First-principles data

Task: estimate the GGA-PBEsol result for In migration by the interstitial mechanism in cubic Y2O3 (Ia-3) (path: the lowest for long-range travel, charge +1) (remark: not checked against measurements).
Answer: lowest eigenvalue of the saddle-point elastic dipole tensor relative to the orientation-averaged ground state (positive for lattice expansion) 0.0 eV, second-largest eigenvalue of the migration dipole tensor P_sad − ⟨P_gs⟩, ground state averaged over its orientations, positive sign for dilation 4.9 eV and largest eigenvalue of ΔP_ij = P_ij(saddle) − ⟨P_ij(ground state)⟩ averaged over orientations (positive for lattice expansion) 7.2 eV